First-principles data

Crystal & System & Theory & Remark & Result \\
\hline
reaction ReCl$_{5}$(g) + Si$_{2}$H$_{6}$(g) → Re(SiH$_{3}$)Cl$_{4}$(g) + SiH$_{3}$Cl(g) & - & transition-state theory with Eckart tunneling on ωB97M-V//ωB97X-D3(BJ) (ωB97X-V for some structures) & not checked against measurements; a lower saddle may exist; part of the path wasn't followed, so the barrier may be higher; strong spin-orbit coupling is left out & log₁₀ of the second-order rate constant (cm³ molecule⁻¹ s⁻¹) in the infinite-pressure limit at 100 °C -27.3; log₁₀ of the second-order rate constant (cm³ molecule⁻¹ s⁻¹) in the infinite-pressure limit at 200 °C -24.6; log₁₀ of the second-order rate constant (cm³ molecule⁻¹ s⁻¹) in the infinite-pressure limit at 300 °C -22.9; log₁₀ of the second-order rate constant (cm³ molecule⁻¹ s⁻¹) in the infinite-pressure limit at 400 °C -21.6 \\
abstraction WOF$_{4}$(g) + SiH$_{3}$(g) → WOF$_{3}$(g) + SiH$_{3}$F(g) & - & transition-state theory with Eckart tunneling on PW6B95-D3(BJ)//ωB97X-D3(BJ) & not checked against measurements; a lower saddle may exist; strong spin-orbit coupling is left out & log₁₀ of the second-order rate constant (cm³ molecule⁻¹ s⁻¹) in the infinite-pressure limit at 100 °C -15.5; log₁₀ of the second-order rate constant (cm³ molecule⁻¹ s⁻¹) in the infinite-pressure limit at 200 °C -15.0; log₁₀ of the second-order rate constant (cm³ molecule⁻¹ s⁻¹) in the infinite-pressure limit at 300 °C -14.7; log₁₀ of the second-order rate constant (cm³ molecule⁻¹ s⁻¹) in the infinite-pressure limit at 400 °C -14.4 \\
gas-phase conversion of WBr5 to W(OOH)Br4 via protonolysis by H2O2 with release of HBr & - & transition-state theory with Eckart tunneling on PW6B95-D3(BJ)//ωB97X-D3(BJ) & the same calculation in ωB97M-V missed its lab check on rates; strong spin-orbit coupling is left out & log₁₀ of the second-order rate constant (cm³ molecule⁻¹ s⁻¹) in the infinite-pressure limit at 100 °C -17.8; log₁₀ of the second-order rate constant (cm³ molecule⁻¹ s⁻¹) in the infinite-pressure limit at 200 °C -17.1; log₁₀ of the second-order rate constant (cm³ molecule⁻¹ s⁻¹) in the infinite-pressure limit at 300 °C -16.7; log₁₀ of the second-order rate constant (cm³ molecule⁻¹ s⁻¹) in the infinite-pressure limit at 400 °C -16.3 \\
gas-phase oxidative addition Pt(acac)2 + CH4 → PtH(acac)2(CH3) & acac: acetylacetonate & transition-state theory with Eckart tunneling on r2SCAN-D4//ωB97X-D3(BJ) & the same calculation in ωB97M-V missed its lab check on rates; may be far slower at low pressure & log₁₀ of the second-order rate constant (cm³ molecule⁻¹ s⁻¹) in the infinite-pressure limit at 100 °C -33.8; log₁₀ of the second-order rate constant (cm³ molecule⁻¹ s⁻¹) in the infinite-pressure limit at 200 °C -29.0; log₁₀ of the second-order rate constant (cm³ molecule⁻¹ s⁻¹) in the infinite-pressure limit at 300 °C -25.9; log₁₀ of the second-order rate constant (cm³ molecule⁻¹ s⁻¹) in the infinite-pressure limit at 400 °C -23.7 \\
gas-phase reaction of ZrCl$_{4}$ with HN(CH$_{3}$)$_{2}$ to form Zr(N(CH$_{3}$)$_{2}$)Cl$_{3}$ by proton transfer and HCl elimination & - & transition-state theory with Eckart tunneling on PBE0-D3(BJ)//ωB97X-D3(BJ) & the same calculation in ωB97M-V missed its lab check on rates & log₁₀ of the second-order rate constant (cm³ molecule⁻¹ s⁻¹) in the infinite-pressure limit at 100 °C -21.1; log₁₀ of the second-order rate constant (cm³ molecule⁻¹ s⁻¹) in the infinite-pressure limit at 200 °C -19.5; log₁₀ of the second-order rate constant (cm³ molecule⁻¹ s⁻¹) in the infinite-pressure limit at 300 °C -18.4; log₁₀ of the second-order rate constant (cm³ molecule⁻¹ s⁻¹) in the infinite-pressure limit at 400 °C -17.7 \\
the gas-phase protolysis WF3I3 + HI → WF2I4 + HF & - & transition-state theory with Eckart tunneling on ωB97M-V//ωB97X-D3(BJ) & this method missed its lab check on rates & log₁₀ of the second-order rate constant (cm³ molecule⁻¹ s⁻¹) in the infinite-pressure limit at 100 °C -25.8; log₁₀ of the second-order rate constant (cm³ molecule⁻¹ s⁻¹) in the infinite-pressure limit at 200 °C -23.4; log₁₀ of the second-order rate constant (cm³ molecule⁻¹ s⁻¹) in the infinite-pressure limit at 300 °C -21.8; log₁₀ of the second-order rate constant (cm³ molecule⁻¹ s⁻¹) in the infinite-pressure limit at 400 °C -20.6 \\
gas-phase oxidative addition Mo(EtCp)2 + Si2H6 → Mo(EtCp)2(SiH3)2 & - & transition-state theory with Eckart tunneling on ωB97M-V//ωB97X-D3(BJ) & this method missed its lab check on rates; needs a change of spin, so may be far slower; may be far slower at low pressure; a path in another spin may be far faster & log10 k (k in cm³ molecule⁻¹ s⁻¹, 100 °C, triplet path, high-pressure limit) -21.9; log10 k (k in cm³ molecule⁻¹ s⁻¹, 200 °C, triplet path, high-pressure limit) -20.5; log10 k (k in cm³ molecule⁻¹ s⁻¹, 300 °C, triplet path, high-pressure limit) -19.5; log10 k (k in cm³ molecule⁻¹ s⁻¹, 400 °C, triplet path, high-pressure limit) -18.8 \\
metathesis reaction NbI$_{5}$ + SiH(CH$_{3}$)$_{3}$ → NbHI$_{4}$ + SiI(CH$_{3}$)$_{3}$ in the gas phase & - & transition-state theory with Eckart tunneling on r2SCAN-D4//ωB97X-D3(BJ) & not checked against measurements & log₁₀ of the second-order rate constant (cm³ molecule⁻¹ s⁻¹) in the infinite-pressure limit at 100 °C -22.1; log₁₀ of the second-order rate constant (cm³ molecule⁻¹ s⁻¹) in the infinite-pressure limit at 200 °C -20.8; log₁₀ of the second-order rate constant (cm³ molecule⁻¹ s⁻¹) in the infinite-pressure limit at 300 °C -19.9; log₁₀ of the second-order rate constant (cm³ molecule⁻¹ s⁻¹) in the infinite-pressure limit at 400 °C -19.2 \\
metathesis reaction MoBr$_{4}$ + SiH$_{2}$Cl$_{2}$ → MoHBr$_{3}$ + SiHBrCl$_{2}$ in the gas phase & - & transition-state theory with Eckart tunneling on PW6B95-D3(BJ)//ωB97X-D3(BJ) & not checked against measurements; part of the path wasn't followed, so the barrier may be higher & log₁₀ of the second-order rate constant (cm³ molecule⁻¹ s⁻¹) in the infinite-pressure limit at 100 °C -26.8; log₁₀ of the second-order rate constant (cm³ molecule⁻¹ s⁻¹) in the infinite-pressure limit at 200 °C -24.2; log₁₀ of the second-order rate constant (cm³ molecule⁻¹ s⁻¹) in the infinite-pressure limit at 300 °C -22.5; log₁₀ of the second-order rate constant (cm³ molecule⁻¹ s⁻¹) in the infinite-pressure limit at 400 °C -21.3 \\
reaction of Hf(N(CH$_{3}$)$_{2}$)4 with SiH(CH$_{3}$)$_{3}$ in the gas phase to give HfH(N(CH$_{3}$)$_{2}$)3 and Si(CH$_{3}$)$_{3}$(N(CH$_{3}$)$_{2}$) & - & transition-state theory with Eckart tunneling on PBE0-D3(BJ)//ωB97X-D3(BJ) & not checked against measurements & log₁₀ of the second-order rate constant (cm³ molecule⁻¹ s⁻¹) in the infinite-pressure limit at 100 °C -24.1; log₁₀ of the second-order rate constant (cm³ molecule⁻¹ s⁻¹) in the infinite-pressure limit at 200 °C -22.6; log₁₀ of the second-order rate constant (cm³ molecule⁻¹ s⁻¹) in the infinite-pressure limit at 300 °C -21.5; log₁₀ of the second-order rate constant (cm³ molecule⁻¹ s⁻¹) in the infinite-pressure limit at 400 °C -20.7 \\
gas-phase reaction of Ir(hfac)(CO) with CH$_{4}$ to give IrH(hfac)(CH$_{3}$)(CO) & hfac: hexafluoroacetylacetonate & transition-state theory with Eckart tunneling on r2SCAN-D4//ωB97X-D3(BJ) & the same calculation in ωB97M-V missed its lab check on rates; in ωB97M-V at 300 °C it's limited by collisions, so only an upper bound; overstated, as the saddle lies below the reactants; may be far slower at low pressure & log₁₀ of the second-order rate constant (cm³ molecule⁻¹ s⁻¹) in the infinite-pressure limit at 100 °C -9.3; log₁₀ of the second-order rate constant (cm³ molecule⁻¹ s⁻¹) in the infinite-pressure limit at 200 °C -9.2; log₁₀ of the second-order rate constant (cm³ molecule⁻¹ s⁻¹) in the infinite-pressure limit at 300 °C -9.2; log₁₀ of the second-order rate constant (cm³ molecule⁻¹ s⁻¹) in the infinite-pressure limit at 400 °C -9.1 \\
gas-phase acac-for-silyl exchange Pt(acac)2 + SiHCl$_{3}$ → Pt(SiCl$_{3}$)(acac) + Hacac & Hacac: acetylacetone (enol), acac: acetylacetonate & transition-state theory with Eckart tunneling on ωB97M-V//ωB97X-D3(BJ) & not checked against measurements & log₁₀ of the second-order rate constant (cm³ molecule⁻¹ s⁻¹) in the infinite-pressure limit at 100 °C -29.7; log₁₀ of the second-order rate constant (cm³ molecule⁻¹ s⁻¹) in the infinite-pressure limit at 200 °C -26.5; log₁₀ of the second-order rate constant (cm³ molecule⁻¹ s⁻¹) in the infinite-pressure limit at 300 °C -24.5; log₁₀ of the second-order rate constant (cm³ molecule⁻¹ s⁻¹) in the infinite-pressure limit at 400 °C -23.0 \\
the gas-phase silylation ZrF4 + SiH2Cl2 → Zr(SiHCl2)F3 + HF & - & transition-state theory with Eckart tunneling on r2SCAN-D4//ωB97X-D3(BJ) & not checked against measurements & log₁₀ of the second-order rate constant (cm³ molecule⁻¹ s⁻¹) in the infinite-pressure limit at 100 °C -40.7; log₁₀ of the second-order rate constant (cm³ molecule⁻¹ s⁻¹) in the infinite-pressure limit at 200 °C -34.9; log₁₀ of the second-order rate constant (cm³ molecule⁻¹ s⁻¹) in the infinite-pressure limit at 300 °C -31.2; log₁₀ of the second-order rate constant (cm³ molecule⁻¹ s⁻¹) in the infinite-pressure limit at 400 °C -28.6 \\
gas-phase silylation Cu(iPr-amd) + Si2Cl6 → Cu(SiCl3) + SiCl3N(C(CH3)(NCH(CH3)2))(CH(CH3)2) & iPr-amd: N,N'-diisopropylacetamidinate & transition-state theory with Eckart tunneling on r2SCAN-D4//ωB97X-D3(BJ) & not checked against measurements; in ωB97M-V at 300 °C it's limited by collisions, so only an upper bound; overstated, as the saddle lies below the reactants; the pair may be trapped as a complex & log₁₀ of the second-order rate constant (cm³ molecule⁻¹ s⁻¹) in the infinite-pressure limit at 100 °C -9.7; log₁₀ of the second-order rate constant (cm³ molecule⁻¹ s⁻¹) in the infinite-pressure limit at 200 °C -9.6; log₁₀ of the second-order rate constant (cm³ molecule⁻¹ s⁻¹) in the infinite-pressure limit at 300 °C -9.6; log₁₀ of the second-order rate constant (cm³ molecule⁻¹ s⁻¹) in the infinite-pressure limit at 400 °C -9.6 \\
gas-phase formation of Rh(OH)$_{3}$F$_{3}$ and HF from Rh(OH)$_{2}$F$_{4}$ and H$_{2}$O by protonolysis & - & transition-state theory with Eckart tunneling on r2SCAN-D4//ωB97X-D3(BJ) & the same calculation in ωB97M-V missed its lab check on rates & log₁₀ of the second-order rate constant (cm³ molecule⁻¹ s⁻¹) in the infinite-pressure limit at 100 °C -25.4; log₁₀ of the second-order rate constant (cm³ molecule⁻¹ s⁻¹) in the infinite-pressure limit at 200 °C -22.8; log₁₀ of the second-order rate constant (cm³ molecule⁻¹ s⁻¹) in the infinite-pressure limit at 300 °C -21.1; log₁₀ of the second-order rate constant (cm³ molecule⁻¹ s⁻¹) in the infinite-pressure limit at 400 °C -19.8 \\
the gas-phase silylation RuCl4 + SiHCl3 → Ru(SiCl3)Cl3 + HCl & - & transition-state theory with Eckart tunneling on CCSD(T)//ωB97X-D3(BJ) & not checked against measurements; a ground state's spin is unsure; its basis overbinds saddles with such heavy atoms, so the barrier is probably too low & log₁₀ of the second-order rate constant (cm³ molecule⁻¹ s⁻¹) in the infinite-pressure limit at 100 °C -26.5; log₁₀ of the second-order rate constant (cm³ molecule⁻¹ s⁻¹) in the infinite-pressure limit at 200 °C -23.9; log₁₀ of the second-order rate constant (cm³ molecule⁻¹ s⁻¹) in the infinite-pressure limit at 300 °C -22.3; log₁₀ of the second-order rate constant (cm³ molecule⁻¹ s⁻¹) in the infinite-pressure limit at 400 °C -21.0 \\
gas-phase protolysis Rh(MeCp)(chd) + HCOOH → Rh(HCOO)(chd) + MeCpH & MeCpH: 1-methylcyclopentadiene, chd: 1,3-cyclohexadiene & transition-state theory with Eckart tunneling on r2SCAN-D4//ωB97X-D3(BJ) & the same calculation in ωB97M-V missed its lab check on rates & log₁₀ of the second-order rate constant (cm³ molecule⁻¹ s⁻¹) in the infinite-pressure limit at 100 °C -26.6; log₁₀ of the second-order rate constant (cm³ molecule⁻¹ s⁻¹) in the infinite-pressure limit at 200 °C -24.1; log₁₀ of the second-order rate constant (cm³ molecule⁻¹ s⁻¹) in the infinite-pressure limit at 300 °C -22.5; log₁₀ of the second-order rate constant (cm³ molecule⁻¹ s⁻¹) in the infinite-pressure limit at 400 °C -21.3 \\
the gas-phase protolysis Mo((CH3)3CN)2Cl2 + HCOOH → Mo((CH3)3CN)2(HCOO)Cl + HCl & - & transition-state theory with Eckart tunneling on r2SCAN-D4//ωB97X-D3(BJ) & the same calculation in ωB97M-V missed its lab check on rates; a lower saddle may exist & log₁₀ of the second-order rate constant (cm³ molecule⁻¹ s⁻¹) in the infinite-pressure limit at 100 °C -17.7; log₁₀ of the second-order rate constant (cm³ molecule⁻¹ s⁻¹) in the infinite-pressure limit at 200 °C -17.2; log₁₀ of the second-order rate constant (cm³ molecule⁻¹ s⁻¹) in the infinite-pressure limit at 300 °C -16.8; log₁₀ of the second-order rate constant (cm³ molecule⁻¹ s⁻¹) in the infinite-pressure limit at 400 °C -16.5 \\
gas-phase protolysis YCp3 + CH3OH → Y(CH3O)Cp2 + CpH & - & transition-state theory with Eckart tunneling on ωB97M-V//ωB97X-D3(BJ) & this method missed its lab check on rates & log₁₀ of the second-order rate constant (cm³ molecule⁻¹ s⁻¹) in the infinite-pressure limit at 100 °C -14.9; log₁₀ of the second-order rate constant (cm³ molecule⁻¹ s⁻¹) in the infinite-pressure limit at 200 °C -14.7; log₁₀ of the second-order rate constant (cm³ molecule⁻¹ s⁻¹) in the infinite-pressure limit at 300 °C -14.5; log₁₀ of the second-order rate constant (cm³ molecule⁻¹ s⁻¹) in the infinite-pressure limit at 400 °C -14.4 \\
gas-phase formation of Ta(NH$_{2}$)$_{3}$Cl$_{2}$ and HCl from Ta(NH$_{2}$)$_{2}$Cl$_{3}$ and NH$_{3}$ by protonolysis & - & transition-state theory with Eckart tunneling on CCSD(T)//ωB97X-D3(BJ) & the same calculation in ωB97M-V missed its lab check on rates; its basis overbinds saddles with such heavy atoms, so the barrier is probably too low & log₁₀ of the second-order rate constant (cm³ molecule⁻¹ s⁻¹) in the infinite-pressure limit at 100 °C -19.6; log₁₀ of the second-order rate constant (cm³ molecule⁻¹ s⁻¹) in the infinite-pressure limit at 200 °C -18.4; log₁₀ of the second-order rate constant (cm³ molecule⁻¹ s⁻¹) in the infinite-pressure limit at 300 °C -17.5; log₁₀ of the second-order rate constant (cm³ molecule⁻¹ s⁻¹) in the infinite-pressure limit at 400 °C -16.9 \\
the gas-phase ligand exchange Hf(N(CH3)2)3Cp + Si2H6 → HfH(N(CH3)2)2Cp + CH3N(CH3)SiH2SiH3 & - & transition-state theory with Eckart tunneling on PBE0-D3(BJ)//ωB97X-D3(BJ) & not checked against measurements & log₁₀ of the second-order rate constant (cm³ molecule⁻¹ s⁻¹) in the infinite-pressure limit at 100 °C -20.5; log₁₀ of the second-order rate constant (cm³ molecule⁻¹ s⁻¹) in the infinite-pressure limit at 200 °C -19.5; log₁₀ of the second-order rate constant (cm³ molecule⁻¹ s⁻¹) in the infinite-pressure limit at 300 °C -18.9; log₁₀ of the second-order rate constant (cm³ molecule⁻¹ s⁻¹) in the infinite-pressure limit at 400 °C -18.4 \\
metathesis reaction WF$_{6}$ + GeH$_{4}$ → WHF$_{5}$ + GeH$_{3}$F in the gas phase & - & transition-state theory with Eckart tunneling on ωB97M-V//ωB97X-D3(BJ) & not checked against measurements & log₁₀ of the second-order rate constant (cm³ molecule⁻¹ s⁻¹) in the infinite-pressure limit at 100 °C -32.5; log₁₀ of the second-order rate constant (cm³ molecule⁻¹ s⁻¹) in the infinite-pressure limit at 200 °C -28.3; log₁₀ of the second-order rate constant (cm³ molecule⁻¹ s⁻¹) in the infinite-pressure limit at 300 °C -25.6; log₁₀ of the second-order rate constant (cm³ molecule⁻¹ s⁻¹) in the infinite-pressure limit at 400 °C -23.6 \\
gas-phase abstraction SiH(N(CH3)2)3 + H → SiH(N(CH2)(CH3))(N(CH3)2)2 + H2 & - & transition-state theory with Eckart tunneling on PBE0-D3(BJ)//ωB97X-D3(BJ) & - & log₁₀ of the second-order rate constant (cm³ molecule⁻¹ s⁻¹) in the infinite-pressure limit at 100 °C -10.7; log₁₀ of the second-order rate constant (cm³ molecule⁻¹ s⁻¹) in the infinite-pressure limit at 200 °C -10.6; log₁₀ of the second-order rate constant (cm³ molecule⁻¹ s⁻¹) in the infinite-pressure limit at 300 °C -10.5; log₁₀ of the second-order rate constant (cm³ molecule⁻¹ s⁻¹) in the infinite-pressure limit at 400 °C -10.4 \\
bimolecular oxidative-addition reaction between IrH(CO)$_{3}$(g) and HI(g) producing IrH$_{2}$I(CO)$_{3}$(g) & - & transition-state theory with Eckart tunneling on PW6B95-D3(BJ)//ωB97X-D3(BJ) & the same calculation in ωB97M-V missed its lab check on rates; overstated, as the saddle lies below the reactants; may be far slower at low pressure & log₁₀ of the second-order rate constant (cm³ molecule⁻¹ s⁻¹) in the infinite-pressure limit at 100 °C -10.6; log₁₀ of the second-order rate constant (cm³ molecule⁻¹ s⁻¹) in the infinite-pressure limit at 200 °C -11.1; log₁₀ of the second-order rate constant (cm³ molecule⁻¹ s⁻¹) in the infinite-pressure limit at 300 °C -11.5; log₁₀ of the second-order rate constant (cm³ molecule⁻¹ s⁻¹) in the infinite-pressure limit at 400 °C -11.7 \\
gas-phase reaction Cu[MeC(NMe)2] + O → Cu(CH$_{3}$NC(CH$_{2}$)NCH$_{3}$) + OH & Me-amd: N,N'-dimethylacetamidinate & transition-state theory with Eckart tunneling on ωB97M-V//ωB97X-D3(BJ) & not checked against measurements; in ωB97M-V at 300 °C it's limited by collisions, so only an upper bound; overstated, as the saddle lies below the reactants; the pair may be trapped as a complex & log₁₀ of the second-order rate constant (cm³ molecule⁻¹ s⁻¹) in the infinite-pressure limit at 100 °C -9.2; log₁₀ of the second-order rate constant (cm³ molecule⁻¹ s⁻¹) in the infinite-pressure limit at 200 °C -9.2; log₁₀ of the second-order rate constant (cm³ molecule⁻¹ s⁻¹) in the infinite-pressure limit at 300 °C -9.1; log₁₀ of the second-order rate constant (cm³ molecule⁻¹ s⁻¹) in the infinite-pressure limit at 400 °C -9.1 \\
gas-phase protolysis Ru(Me-amd)2(CO)2 + HCOOH → Ru(Me-amd)(HCOO)(CO)2 + HMe-amd & HMe-amd: N,N'-dimethylacetamidine, Me-amd: N,N'-dimethylacetamidinate & transition-state theory with Eckart tunneling on PBE0-D3(BJ)//ωB97X-D3(BJ) & the same calculation in ωB97M-V missed its lab check on rates & log₁₀ of the second-order rate constant (cm³ molecule⁻¹ s⁻¹) in the infinite-pressure limit at 100 °C -17.8; log₁₀ of the second-order rate constant (cm³ molecule⁻¹ s⁻¹) in the infinite-pressure limit at 200 °C -17.2; log₁₀ of the second-order rate constant (cm³ molecule⁻¹ s⁻¹) in the infinite-pressure limit at 300 °C -16.9; log₁₀ of the second-order rate constant (cm³ molecule⁻¹ s⁻¹) in the infinite-pressure limit at 400 °C -16.6 \\
metathesis reaction WHCl$_{4}$ + SiH$_{4}$ → WH$_{2}$Cl$_{3}$ + SiH$_{3}$Cl in the gas phase & - & transition-state theory with Eckart tunneling on r2SCAN-D4//ωB97X-D3(BJ) (ωB97X-V for some structures) & not checked against measurements; strong spin-orbit coupling is left out & log₁₀ of the second-order rate constant (cm³ molecule⁻¹ s⁻¹) in the infinite-pressure limit at 100 °C -20.3; log₁₀ of the second-order rate constant (cm³ molecule⁻¹ s⁻¹) in the infinite-pressure limit at 200 °C -18.9; log₁₀ of the second-order rate constant (cm³ molecule⁻¹ s⁻¹) in the infinite-pressure limit at 300 °C -17.9; log₁₀ of the second-order rate constant (cm³ molecule⁻¹ s⁻¹) in the infinite-pressure limit at 400 °C -17.3 \\
gas-phase insertion TaH3Cp2 + SiCl2 → TaH2(SiHCl2)Cp2 & - & transition-state theory with Eckart tunneling on r2SCAN-D4//ωB97X-D3(BJ) & the same calculation in ωB97M-V missed its lab check on rates; overstated, as the saddle lies below the reactants; may be far slower at low pressure & log₁₀ of the second-order rate constant (cm³ molecule⁻¹ s⁻¹) in the infinite-pressure limit at 100 °C -9.6; log₁₀ of the second-order rate constant (cm³ molecule⁻¹ s⁻¹) in the infinite-pressure limit at 200 °C -9.6; log₁₀ of the second-order rate constant (cm³ molecule⁻¹ s⁻¹) in the infinite-pressure limit at 300 °C -10.0; log₁₀ of the second-order rate constant (cm³ molecule⁻¹ s⁻¹) in the infinite-pressure limit at 400 °C -10.7 \\
the gas-phase silylation SiF4 + SiH2Cl2 → SiHCl2SiF3 + HF & - & transition-state theory with Eckart tunneling on r2SCAN-D4//ωB97X-D3(BJ) & not checked against measurements & log₁₀ of the second-order rate constant (cm³ molecule⁻¹ s⁻¹) in the infinite-pressure limit at 100 °C -52.8; log₁₀ of the second-order rate constant (cm³ molecule⁻¹ s⁻¹) in the infinite-pressure limit at 200 °C -44.6; log₁₀ of the second-order rate constant (cm³ molecule⁻¹ s⁻¹) in the infinite-pressure limit at 300 °C -39.2; log₁₀ of the second-order rate constant (cm³ molecule⁻¹ s⁻¹) in the infinite-pressure limit at 400 °C -35.3 \\
gas-phase H/Cl exchange between tungstenocene dihydride and TiCl$_{4}$, forming Cp2WHCl and TiHCl$_{3}$ & - & transition-state theory with Eckart tunneling on PW6B95-D3(BJ)//ωB97X-D3(BJ) & not checked against measurements & log₁₀ of the second-order rate constant (cm³ molecule⁻¹ s⁻¹) in the infinite-pressure limit at 100 °C -26.0; log₁₀ of the second-order rate constant (cm³ molecule⁻¹ s⁻¹) in the infinite-pressure limit at 200 °C -23.8; log₁₀ of the second-order rate constant (cm³ molecule⁻¹ s⁻¹) in the infinite-pressure limit at 300 °C -22.3; log₁₀ of the second-order rate constant (cm³ molecule⁻¹ s⁻¹) in the infinite-pressure limit at 400 °C -21.3 \\
metathesis reaction SiBr$_{4}$ + BCl$_{3}$ → SiBr$_{3}$Cl + BBrCl$_{2}$ in the gas phase & - & transition-state theory with Eckart tunneling on ωB97M-V//ωB97X-D3(BJ) & not checked against measurements & log₁₀ of the second-order rate constant (cm³ molecule⁻¹ s⁻¹) in the infinite-pressure limit at 100 °C -34.7; log₁₀ of the second-order rate constant (cm³ molecule⁻¹ s⁻¹) in the infinite-pressure limit at 200 °C -30.5; log₁₀ of the second-order rate constant (cm³ molecule⁻¹ s⁻¹) in the infinite-pressure limit at 300 °C -27.7; log₁₀ of the second-order rate constant (cm³ molecule⁻¹ s⁻¹) in the infinite-pressure limit at 400 °C -25.7 \\
reaction W(CH$_{3}$)$_{6}$(g) + Si$_{2}$H$_{6}$(g) → W(SiH$_{3}$)(CH$_{3}$)$_{5}$(g) + SiH$_{3}$CH$_{3}$(g) & - & transition-state theory with Eckart tunneling on PBE0-D3(BJ)//ωB97X-D3(BJ) & not checked against measurements; part of the path wasn't followed, so the barrier may be higher & log₁₀ of the second-order rate constant (cm³ molecule⁻¹ s⁻¹) in the infinite-pressure limit at 100 °C -34.6; log₁₀ of the second-order rate constant (cm³ molecule⁻¹ s⁻¹) in the infinite-pressure limit at 200 °C -30.9; log₁₀ of the second-order rate constant (cm³ molecule⁻¹ s⁻¹) in the infinite-pressure limit at 300 °C -28.5; log₁₀ of the second-order rate constant (cm³ molecule⁻¹ s⁻¹) in the infinite-pressure limit at 400 °C -26.8 \\